Formula, Space group, Case, Method, Elastic constant C33 [GPa], Elastic constant C44 [GPa], Polycrystalline Poisson's ratio ν (Hill average), Isotropic aggregate VP [km s⁻¹], Transverse wave speed cT in a polycrystalline solid [km s⁻¹], Debye temperature from elastic wave velocities [K]
platinum aluminum germanide Pt5AlGe, #123, on the lattice of Pt5InGe, DFT (r2SCAN), 233.3, 73.94, 0.328, 4.037, 2.042, 268.6
Pd7Cu, I4/mmm, on the lattice of Ag7Cu, DFT (r2SCAN), 101.8, 36.99, 0.358, 3.340, 1.570, 206.3